DFT results

## Y-Zr-Au compound Y₂ZrAu₆ (C2/m)
DFT (r2SCAN) results
electrons per atom (filled shells, Y 4d): 2.2
band centre from the Fermi level (filled shells, Y 4d): -2.96 eV
electrons per atom (filled shells, Zr 4d): 3.0
band centre from the Fermi level (filled shells, Zr 4d): -2.83 eV
electrons per atom (filled shells, Au 5d): 9.6
band centre from the Fermi level (filled shells, Au 5d): -4.91 eV

## Nb4GaC2Sb (P-6m2)
DFT (r2SCAN) results
electrons per atom (filled shells, C 2p): 3.2
band centre from the Fermi level (filled shells, C 2p): -4.68 eV
electrons per atom (filled shells, Sb 5s): 1.5
band centre from the Fermi level (filled shells, Sb 5s): -10.36 eV
electrons per atom (filled shells, Sb 5p): 3.4
band centre from the Fermi level (filled shells, Sb 5p): -4.17 eV

## americium titanium oxide (AmTi₂O₆) (C2/m)
DFT (r2SCAN) results
electrons per atom (filled shells, Am 6d): 1.2
band centre from the valence band top (filled shells, Am 6d): -3.77 eV
electrons per atom (filled shells, Am 5f): 5.9
band centre from the valence band top (filled shells, Am 5f): -1.10 eV
electrons per atom (filled shells, Ti 3d): 1.9
band centre from the valence band top (filled shells, Ti 3d): -3.79 eV

## CaH4As2O8 (P-1)
DFT (r2SCAN) results
electrons per atom (filled shells, O 2p): 5.0
band centre from the valence band top (filled shells, O 2p): -2.23 eV

## Tl₂SbSe₃ (C2/m)
r2SCAN+rVV10 results
electrons per atom (filled shells, Tl 6s): 1.7
band centre from the Fermi level (filled shells, Tl 6s): -5.16 eV
electrons per atom (filled shells, Tl 6p): 1.2
electrons per atom (filled shells, Sb 5s): 1.9
band centre from the Fermi level (filled shells, Sb 5s): -8.30 eV
electrons per atom (filled shells, Sb 5p): 2.4

## chromium vanadium molybdenum oxide (CrVMoO₇) (P1̄)
r2SCAN+U results
electrons per atom (filled shells, Cr 3d): 4.0
band centre from the valence band top (filled shells, Cr 3d): -2.24 eV
electrons per atom (filled shells, V 3d): 2.9
band centre from the valence band top (filled shells, V 3d): -4.00 eV
electrons per atom (filled shells, Mo 4d): 3.4
band centre from the valence band top (filled shells, Mo 4d): -4.59 eV

## Tl₅Nb₂S₄Br₉ (Immm)
r2SCAN+rVV10 results
electrons per atom (filled shells, Tl 6s): 2.0
band centre from the valence band top (filled shells, Tl 6s): -4.23 eV
electrons per atom (filled shells, Tl 6p): 0.8
electrons per atom (filled shells, Nb 4d): 3.9
electrons per atom (filled shells, S 3p): 4.1
electrons per atom (filled shells, Br 4p): 5.3

## Sr-Sc-Pt compound SrScPt₂ (R3̄m)
DFT (r2SCAN) results
electrons per atom (filled shells, Sc 3d): 1.7
band centre from the Fermi level (filled shells, Sc 3d): -2.90 eV
electrons per atom (filled shells, Pt 5d): 9.2
band centre from the Fermi level (filled shells, Pt 5d): -3.13 eV

## CrSbO₄ (chromium antimonate) (I4₁md)
r2SCAN+U results
electrons per atom (filled shells, Cr 3d): 4.0
band centre from the valence band top (filled shells, Cr 3d): -2.39 eV
electrons per atom (filled shells, Sb 5s): 0.7
band centre from the valence band top (filled shells, Sb 5s): -9.28 eV
electrons per atom (filled shells, Sb 5p): 1.1
band centre from the valence band top (filled shells, Sb 5p): -6.04 eV

## Co3Ge (Pm-3m)
DFT (r2SCAN) results
electrons per atom (filled shells, Co 3d): 7.8
band centre from the Fermi level (filled shells, Co 3d): -2.78 eV
electrons per atom (filled shells, Ge 4s): 1.5
band centre from the Fermi level (filled shells, Ge 4s): -10.16 eV
electrons per atom (filled shells, Ge 4p): 3.2
band centre from the Fermi level (filled shells, Ge 4p): -4.97 eV

## Zn(NH₃)₂Cl (C2/c)
r2SCAN+rVV10 results
electrons per atom (filled shells, Cl 3p): 5.7
band centre from the Fermi level (filled shells, Cl 3p): -1.68 eV

## C30H26N4S4 (P-1)
r2SCAN+rVV10 results
electrons per atom (filled shells, C 2p): 2.8
band centre from the valence band top (filled shells, C 2p): -5.25 eV
electrons per atom (filled shells, H 1s): 0.7
band centre from the valence band top (filled shells, H 1s): -6.19 eV
electrons per atom (filled shells, N 2p): 3.6
band centre from the valence band top (filled shells, N 2p): -3.99 eV

## Zn2GeSe4 (I-4)
DFT (r2SCAN) results
electrons per atom (filled shells, Zn 3d): 10
band centre from the valence band top (filled shells, Zn 3d): -6.47 eV
electrons per atom (filled shells, Ge 4s): 1.3
band centre from the valence band top (filled shells, Ge 4s): -9.63 eV
electrons per atom (filled shells, Ge 4p): 2.2
electrons per atom (filled shells, Se 4p): 4.7

## Ca6Pb2NH (Fm-3m)
DFT (r2SCAN) results
electrons per atom (filled shells, H 1s): 1.7
band centre from the valence band top (filled shells, H 1s): -5.08 eV

## thallium platinum rhodium selenide (Tl₂PtRh₂Se₆) (C2/m)
r2SCAN+rVV10 results
electrons per atom (filled shells, Tl 6s): 1.8
band centre from the valence band top (filled shells, Tl 6s): -5.53 eV
electrons per atom (filled shells, Tl 6p): 1.0
electrons per atom (filled shells, Pt 5d): 8.5
band centre from the valence band top (filled shells, Pt 5d): -4.15 eV
electrons per atom (filled shells, Rh 4d): 8.0

## NpV2O6 (C2/m)
r2SCAN+U results
electrons per atom (filled shells, Np 6d): 1.3
band centre from the valence band top (filled shells, Np 6d): -4.76 eV
electrons per atom (filled shells, Np 5f): 3.7
band centre from the valence band top (filled shells, Np 5f): -1.49 eV
electrons per atom (filled shells, V 3d): 2.9
band centre from the valence band top (filled shells, V 3d): -3.69 eV

## Sc-Zr-Al compound Sc₉ZrAl₂ (P4/mmm)
DFT (r2SCAN) results
electrons per atom (filled shells, Sc 3d): 1.8
band centre from the Fermi level (filled shells, Sc 3d): -0.97 eV
electrons per atom (filled shells, Zr 4d): 3.4
band centre from the Fermi level (filled shells, Zr 4d): -0.87 eV
electrons per atom (filled shells, Al 3p): 2.8
band centre from the Fermi level (filled shells, Al 3p): -1.79 eV

## lead titanium oxide (Pb₄TiO₆) (Cc)
DFT (r2SCAN) results
electrons per atom (filled shells, Pb 6s): 1.8
band centre from the valence band top (filled shells, Pb 6s): -5.81 eV
electrons per atom (filled shells, Pb 6p): 1.1
band centre from the valence band top (filled shells, Pb 6p): -2.71 eV
electrons per atom (filled shells, Ti 3d): 2.1
band centre from the valence band top (filled shells, Ti 3d): -3.00 eV

## Dy-Co-Al compound Dy₆Co₂Al (Immm)
DFT (r2SCAN) results
electrons per atom (filled shells, Dy 5d): 2.1
band centre from the Fermi level (filled shells, Dy 5d): -1.51 eV
electrons per atom (filled shells, Co 3d): 7.9
band centre from the Fermi level (filled shells, Co 3d): -1.64 eV
electrons per atom (filled shells, Al 3p): 2.5
band centre from the Fermi level (filled shells, Al 3p): -1.65 eV

## zirconium titanium sulfide (ZrTi₂S) (Pnma)
DFT (r2SCAN) results
electrons per atom (filled shells, Zr 4d): 3.3
band centre from the Fermi level (filled shells, Zr 4d): -1.88 eV
electrons per atom (filled shells, Ti 3d): 3.0
band centre from the Fermi level (filled shells, Ti 3d): -1.51 eV
electrons per atom (filled shells, S 3p): 4.5
band centre from the Fermi level (filled shells, S 3p): -6.32 eV

## Sn-Bi compound SnBi (Fmmm)
r2SCAN+rVV10 results
electrons per atom (filled shells, Bi 6p): 3.1
band centre from the Fermi level (filled shells, Bi 6p): -2.78 eV

## Ca-In compound Ca₅In₃ (P6̄2m)
DFT (r2SCAN) results
electrons per atom (filled shells, In 5s): 1.6
band centre from the Fermi level (filled shells, In 5s): -5.22 eV
electrons per atom (filled shells, In 5p): 3.3
band centre from the Fermi level (filled shells, In 5p): -1.34 eV

## KMg3(CO3)4 (R32)
DFT (r2SCAN) results
electrons per atom (filled shells, K 3p): 6.0
band centre from the Fermi level (filled shells, K 3p): -10.90 eV
electrons per atom (filled shells, C 2p): 1.4
band centre from the Fermi level (filled shells, C 2p): -6.10 eV
electrons per atom (filled shells, O 2p): 4.9
band centre from the Fermi level (filled shells, O 2p): -3.34 eV

## AlSb₃Se₆ (P2₁/m)
r2SCAN+rVV10 results
electrons per atom (filled shells, Al 3p): 1.7
electrons per atom (filled shells, Sb 5s): 1.9
band centre from the valence band top (filled shells, Sb 5s): -8.64 eV
electrons per atom (filled shells, Sb 5p): 2.5
electrons per atom (filled shells, Se 4p): 4.5
band centre from the valence band top (filled shells, Se 4p): -2.95 eV